Simulation summary

* In at the Σ13 symmetric tilt grain boundary of bcc Mo with boundary plane (510) and tilt axis [001], solute concentration at the boundary of 1 atom/0.76 nm²: RPBE (remark: the same calculation in r2SCAN missed its lab check) E_seg at the most favorable segregation site, relative to a substitutional site in bulk Mo (negative if bound) -1.29 eV
* unfunctionalized RuAl(110), ordered monolayer of the phosphonic acid C10H6F17O3P (R-PO(OH)2 → RPO3H* + ½ H2, R = 1H,1H,2H,2H-perfluorodecyl): optB88-vdW on rev-vdW-DF2 geometries (remark: this kind of calculation missed its lab check; r2SCAN+rVV10's magnetism here may be an artefact) most favourable monolayer density in terms of energy per molecule (of 2.28, 2.66 and 3.19) 3.19 molecules/nm²
* rearranged OH-bearing amorphous Ta2O5 slab with 0.8 Br atoms per nm² in place of OH, surface area of 1.27 nm² per cell: r²SCAN+rVV10 (remark: one patch of a glass that a learned potential made; the starting surface has a lower form) mean net atomic charge (Bader) before modification, surface Ta that gains 1 added Br neighbors 3.09 e, Q_Bader (mean, after modification) of surface Ta bonded to 1 added Br 3.00 e, mean Ta–O back-bond length before modification, for back bonds that stay intact, surface Ta bonded to 1 of the added Br 1.981 angstrom, mean bond distance from surface Ta carrying 1 added Br to its back-bonded O neighbours, intact bonds, after modification 1.966 angstrom
* silicon (100) surface in the 2×1 reconstruction with one hydrogen atom at each end of every dimer, etch step (*Si)2(*SiH)SiH → the surface without it + SiH2(g) (SiH2 leaving, with its neighbour's H), simulation cell of 1.18 nm²: RPBE//r²SCAN+rVV10 (remark: r2SCAN+rVV10 missed its lab check on desorption; for the first to leave a perfect terrace) reaction energy for infinitely separated products 5.69 eV
* a shorted capacitor of polar (Pca21) Hf0.5Zr0.5O2 (001) between Rh(001) electrodes, 8 cation planes thick, ordered alloy, fcc Rh strained to fit the film, abrupt single-domain model, polarization counted from cubic fluorite: LDA on r²SCAN+rVV10 geometries (remark: the same calculation in r2SCAN+rVV10 missed its lab check; the electrode is strained by up to 6.2%; an electrode reconstructed; includes any change in the interface's bonding) change in electron barrier height on polarisation reversal (pointing away from the electrode minus towards it) -0.65 eV
* α-aluminum oxide in R-3c, No. 167, Te atom occupying an O lattice site (TeO), total spin moment of 0 μB in the +4 charge state and 1 μB in the +3 charge state: HISS (remark: it has rearranged away from the named sites; one charge is never the lowest (negative U); an unsure charge correction; such values missed their lab check) vertical luminescence energy for conduction-band electron capture, initial defect charge +4 3.65 eV, vertical excitation energy from the defect level to the CBM, initial charge state +3 7.05 eV, classical (Franck-Condon) emission energy for radiative hole capture at charge +3 2.40 eV, Franck-Condon photoionization energy for hole release from charge +4 5.80 eV
* otherwise H-covered Ge(001)-2×1, reaction GeH2* → Ge* + H2(g) (elimination from an adsorbed fragment; the group's H leaves with one of its own H atoms) bridging the two atoms of one dimer (Ge and Ge), 2.56 nm² cell: HSE06-D3(BJ)//r²SCAN+rVV10 with a ωB97M-V cluster correction (remark: not checked against measurements; the surface rearranged as it relaxed) reaction energy ΔEr to the isolated products 0.72 eV, reaction energy, final state = products on the surface before desorption 0.68 eV, energy cost of desorbing the gaseous product from the surface 0.04 eV
* amorphous ternary oxide containing indium and zinc in a mole ratio of 2 to 1, Zn atom (bonded to 4 O; 3.64 Å from the defect) at an O vacancy holding one H (charge -1; as H on metal; the missing O was bonded to 3 In; nearest metals In at 1.8 Å, In at 2.0 Å, In at 3.0 Å, In at 3.5 Å and Zn at 3.5 Å): r2SCAN (remark: such values missed their lab check; a learned potential made the glass; it may ionize in a larger cell; metals trap two of the electrons, and in HSE06 such forms are almost never as stable as charge +1; includes a lasting rearrangement of the glass) ⁶⁷Zn quadrupole coupling constant (C_Q) 20.5 MHz, asymmetry ηQ of the quadrupole coupling tensor 0.33
* bare Rh(111), ordered monolayer of the sulfonic acid C8H18O3S (R-SO3H → RSO3* + ½ H2, R = octyl), 3.22 molecules per nm², 1 per cell: optB88-vdW on rev-vdW-DF2 geometries (remark: not checked against measurements; noisy by about 0.05 eV) bare-substrate work function 5.46 eV
* ZnO(0001) (wurtzite, hydroxylated, 5.6 bridging OH/nm²), surface O atom (bonded to H and Zn; accepting an H bond from O; 0.6 Å above the adsorbate-free surface's top heavy atom) beside intact adsorbed Si2H6, adsorption density 0.92 nm⁻²: r²SCAN+rVV10 (remark: the slab has an unscreened polarization field; at best metastable, as a reacted form is lower; a bond of the surface opens) bond distance R(O–H) 0.96 angstrom, bond distance R(O–Zn) 1.94 angstrom, d(H···A) of the H-bond accepted from O 1.47 angstrom
* amorphous InGaZnO_x (In/Ga/Zn molar ratio 2/3/1), Ga atom (bonded to 5 O; 3.54 Å from the defect) at an O vacancy holding one H (charge +1; as H on metal; the missing O was bonded to 1 In, 2 Ga and 1 Zn; nearest metals Ga at 2.0 Å, Zn at 2.1 Å, In at 2.3 Å, Ga at 2.4 Å and Ga at 3.4 Å): LAK on r²SCAN geometries (remark: such values missed their lab check; a learned potential made the glass; includes a lasting rearrangement of the glass) ⁷¹Ga C_Q -7.1 MHz
* amorphous InGaZnO4 (cooled at 3 K/ps), O atom (bonded to 1 In and 2 Ga; 2.87 Å from the defect) at an O vacancy (charge +2; the missing O was bonded to 1 In and 1 Ga; nearest metals In at 2.3 Å, Zn at 2.9 Å, Ga at 3.1 Å, In at 3.2 Å and In at 3.3 Å): r2SCAN (remark: such values missed their lab check; a learned potential made the glass; includes a lasting rearrangement of the glass) C_Q(¹⁷O) 5.25 MHz, asymmetry ηQ of the quadrupole coupling tensor 0.35
* aluminum arsenide (AlAs), Fe atom occupying an Al lattice site (FeAl), most stable geometry for each charge state: r2SCAN (remark: not checked against measurements) lowest eigenvalue of the elastic dipole tensor in charge state -1, with the Fermi level at the VBM (positive for lattice expansion) -0.1 eV, elastic dipole tensor, middle principal component, q = -1, EF at VBM, positive if the defect expands the lattice -0.1 eV, P_max(q = -1, EF = E_VBM), largest eigenvalue of the elastic dipole tensor (positive = expansion) 0.9 eV
* low quartz (silicon dioxide), Zr–Mg defect pair (ZrSi–MgSi), charge -2, atom: O with 1 Zr at 1.84 Å and 1 Mg at 1.92 Å, 1.8 Å from the defect: r²SCAN ΔSCF (remark: such values missed their lab check) O 1s BE shift vs. pristine crystal -4.91 eV, O 1s initial-state CLS vs. defect-free bulk -3.75 eV, ΔEB(O 1s) due to final-state effects (vs. the pristine host) -1.16 eV
* gas-phase dissociative ionization e⁻ + ZnCl2(NCMe) → ZnCl2 + MeCN⁺ + 2 e⁻, NCMe: acetonitrile: CCSD(T)//ωB97X-D3(BJ) (remark: not checked against measurements) thermodynamic threshold (T = 0 K) 12.80 eV
* aluminum nitride (AlN), B–B defect pair (BAl–BAl), charge +1, spin 1/2, about C1 symmetry, nucleus: N with 4 Al at 1.87 to 1.90 Å, 2.92 Å from the atom with the most spin: r²SCAN on HSE06 geometries (remark: in a test radical the isotropic part was over 25% off the all-electron value) ¹⁴N isotropic hyperfine coupling constant 2.59 MHz, dipolar hyperfine coupling T of ¹⁴N (A∥ = A_iso + 2T) 1.75 MHz